DFT results

YScGaN3 (No. 156) by r2SCAN → V/N 11.8 Å³/atom
Hf2ZrTiN4 (No. 10), +2% isotropic strain within the (001) plane by PBEsol → longest Hf–neighbour distance in the first coordination sphere 2.262 Å, relative change in the (001) interplanar spacing -1.609 %